Within r²SCAN+D3(BJ), RuOCl₂ in Immm is found to have a density of electronic states g(E) within roughly 0.2 eV on either side of the Fermi level of 0.241 states/eV per atom and an average Fermi velocity of 7.313 10⁵ m/s.
Within r²SCAN, Au₆Cd in R3̄ (remark: doubtful: it includes the strain energy of another functional's geometry) is found to have a heat of formation of -0.03 eV atom⁻¹.
Within HSE06, YRh₂P₂ in P4/nmm is found to have a density of electronic states g(E) within roughly 0.2 eV on either side of the Fermi level of 0.310 states/eV per atom.
Within PBEsol, SnCdSe₂ in P3m1 (using the PbCdSe₂ cell parameters) is found to have a hole effective mass m_h* harmonically averaged over directions of 0.742 m_0.
Within PBEsol+SOC, FeGaI₆ in Cm (under 2 GPa pressure) is found to have a highest spin magnetic moment among all atomic sites of 3.440 μ_B and a magnitude of the largest atomic orbital magnetic moment of 0.147 μ_B.
Within MACE-MPA-0 (machine-learned potential), Sr₂AuAl in Amm2 is found to have a Voigt–Reuss–Hill shear modulus of 13.32 GPa, an aggregate Young's modulus Y (VRH) of 34.61 GPa, a ν (Hill average) of 0.299, a polycrystalline longitudinal sound velocity of 2.989 km/s, a polycrystalline shear wave velocity of 1.601 km/s and a Θ_D (elastic) of 167.9 K.
Within r²SCAN+rVV10, Co₆Sn₅Al in Cmmm (ferromagnetic) is found to have a magnetization M of 0.44 Bohr magnetons per atom.
Within MACE-MPA-0 (machine-learned potential), TaMoCo₄Al₂ in P4/mmm ((001) in-plane biaxial strain of -1.5%) is found to have a mean atomic volume of 12.8 Å^3/atom.
MgZn4SSe4 in I-4m2 (on the lattice of CdZn4SSe4) was studied in GW (G0W0 from HSE06), where its theoretical lowest direct band-gap energy E_dir equals 3.072 eV.
Within PBEsol, Zr27O49 in P3m1 (+1.6% biaxial strain in the (11-20) plane) (remark: doubtful: this method may have relaxed the cell to another structure than the given one) is found to have a density of electronic states g(E) within roughly 0.4 eV on either side of the Fermi level of 0.185 states/eV per atom.
Within r²SCAN, Sc₄RuCo in I422 (under 6 GPa pressure) is found to have a density of electronic states g(E) within roughly 0.2 eV on either side of the Fermi level of 0.897 states/eV per atom.
Within vdW-DF-cx, γ-MoC in P6̄m2 is found to have a mean atomic volume of 10.3 Å^3/atom.
Within rVV10, C₆H₂Cl₂O₄ in P2₁/c is found to have a hole effective mass m_h* harmonically averaged over directions of 2.761 m_0.
Within rVV10, C13H6F3I2N in P212121 (at 6 GPa) (remark: doubtful: the cell isn't fully relaxed) is found to have a hole effective mass m_h* harmonically averaged over directions of 1.242 m_0.
Within PET-OMat-S (machine-learned potential), CaPdGa₄ in Cmcm is found to have a heat of formation of -0.50 eV atom⁻¹.
Within rVV10, C₁₀H₁₈Br₂N₄S₂Sn in P1̄ (under 1 GPa pressure) is found to have a theoretical band-gap energy of 3.20 eV.